Computed values

1. ordered In0.5Al0.5N [P-4m2]: PW91 theoretical direct gap Eg,dir 1.172 eV; vs measured: In0.5Al0.5N (alloy, wurtzite, P63mc): optical gap = 2.56 eV (film, sputtered on sapphire, degenerate n-type 10^20-10^21 cm-3, Burstein-Moss shifted)